{"compound": "B7Cr3FO13", "space_group": "F-43c, No. 219", "method": "r2SCAN+U", "calculated E_gap [eV]": 2.90}
{"compound": "FO3Ti2", "space_group": "Pmn21, No. 31", "method": "DFT-HSE06", "calculated E_gap [eV]": 0.00}
{"compound": "InMo2O8Rb", "space_group": "P-3m1, No. 164", "method": "DFT-HSE06", "calculated E_gap [eV]": 5.71}
{"compound": "rock-salt LaN", "method": "DFT-HSE06", "calculated E_gap [eV]": 0.79}